Calculated properties

crystal & space group & experimental value & functional & result \\
\hline
Na6Mg2(CO3)4(SO4) & Fd-3, #203 & - & r2SCAN & elastic modulus c11 112 GPa; elastic modulus c12 39.2 GPa; elastic modulus c44 39.5 GPa \\
Sc5Ga & Cmmm, #65 & - & r2SCAN & largest spin magnetic moment in an atom-centered sphere 0.43 μB \\
Ca3PdBi3 & C2/m & - & r2SCAN+rVV10 & density of states at the Fermi energy 0.37 per eV per atom \\
Tl2TiS4 & Pbca, #61 & - & r2SCAN+rVV10 & ΔH_f -0.87 eV atom⁻¹ \\
Y3Pt2Sn4 & C2/m, #12 & - & r2SCAN & lightness in the CIE L*a*b* color space 73; CIELAB red-green coordinate a* 2; CIE b* 1; chroma (C*_ab) 2 \\
HfTi3C2As2 & P3m1, #156 & - & r2SCAN & imaginary part of the interband dielectric function at 3 eV 15; imaginary part of the interband dielectric function at 5 eV 11 \\
SrMg2SnSi & I4mm, #107 & - & r2SCAN & first-neighbor distance r(Sn–Si) 2.68 Å; first-neighbor distance r(Mg–Si) 2.74 Å; first-neighbor distance r(Sr–Sn) 3.52 Å \\
HfTiO4 & Cmmm, #65 & - & r2SCAN & mean Bader charge on hafnium atoms 2.73 e; mean Bader charge on titanium atoms 2.40 e; mean Bader charge on oxygen atoms -1.28 e \\
CoSiF6·6H2O & P-1, #2 & CoSiF6(H2O)6 (low-temperature modification): Curie-Weiss temperature = -0.19 K (along c, fit 1.3-4.2 K, along hexagonal axis of room-temperature form, magnetic susceptibility) & r2SCAN+U+rVV10 & T_Curie 0.15 K; mean-field estimate of the ordering temperature 0.22 K; asymptotic Curie temperature 0.22 K; bandwidth of spin-wave excitations 0.076 meV; quadratic spin-wave dispersion coefficient 0.21 meV Å²; exchange stiffness constant 0.00 pJ/m \\
Rh5Pt7 & C2/m, #12 & - & r2SCAN & Pt spin moment magnitude (with SOC) 0.23 μB; total spin magnetization with SOC 4.37 μB per formula unit \\
Zr3TaRu4 & R-3m, #166 & - & r2SCAN & bulk modulus 209 GPa \\
CeSiI & P-3m1, #164 & - & r2SCAN+rVV10 & largest spin magnetic moment in an atom-centered sphere 0.95 μB \\
MgTiPd2Al2 & P-3m1, #164 & - & r2SCAN & first-neighbor distance r(Pd–Al) 2.53 Å; first-neighbor distance r(Ti–Al) 2.86 Å; first-neighbor distance r(Mg–Ti) 2.88 Å \\
La2Pd3Ga4Ge & P-4m2 & - & r2SCAN & Ga 4s PDOS per atom integrated over occupied states 1.1; normalized first moment of the occupied Ga 4s projected density of states about E_F -6.43 eV; Ga 4p PDOS per atom integrated over occupied states 2.1; normalized first moment of the occupied Ga 4p projected density of states about E_F -2.80 eV; Ge 4s PDOS per atom integrated over occupied states 1.3; normalized first moment of the occupied Ge 4s projected density of states about E_F -8.64 eV \\
Hf3Ti2Al & Cmmm & - & r2SCAN & mean Bader charge on hafnium atoms 0.12 e; mean Bader charge on titanium atoms 0.41 e; mean Bader charge on aluminum atoms -1.18 e \\
Ca3AgIn12 & P4/mmm, #123 & - & r2SCAN & bulk modulus 43 GPa \\
Nb2NiGe2 & C2/m & - & r2SCAN & average interband ε₂ between 800 and 2500 nm 39 \\
Rb2MnSiS4 & Fddd & - & r2SCAN+rVV10 & Pugh's ratio B/G 1.88; longitudinal sound velocity 3.40 km s⁻¹; S-wave velocity V_S 1.90 km s⁻¹; mean acoustic wave velocity 2.11 km s⁻¹; T_D 208 K; minimum lattice thermal conductivity 0.44 W m⁻¹ K⁻¹ \\
CoMoTeO6 & P2_12_12, #18 & - & r2SCAN+U+rVV10 & Mo NQCC (absolute value) 4.71 MHz; maximum molybdenum nuclear quadrupole resonance (NQR) frequency 1.33 MHz; electric field gradient V_zz at Te -50.7 ×10²¹ V/m²; electric field gradient asymmetry η at the tellurium nucleus 0.62 \\
K2TlPuCl6 & P2_1/c, #14 & - & r2SCAN+U & first-neighbor distance r(Pu–Cl) 2.72 Å; first-neighbor distance r(Tl–Cl) 3.12 Å; first-neighbor distance r(K–Cl) 3.14 Å \\
WMnRh2 & P4/mmm, #123 & - & r2SCAN & average volume per atom 14.1 A^3/atom \\
CsNaO & P4/nmm & - & r2SCAN+rVV10 & first-neighbor distance r(Na–O) 2.35 Å; first-neighbor distance r(Cs–O) 3.06 Å \\
YGa & Cmcm, #63 & - & r2SCAN & mean Y Bader volume 18.0 Å³; mean Ga Bader volume 29.8 Å³ \\
CaLaCuAl & F-43m & - & r2SCAN & imaginary part of the interband dielectric function at 3 eV 6.0; imaginary part of the interband dielectric function at 5 eV 5.8 \\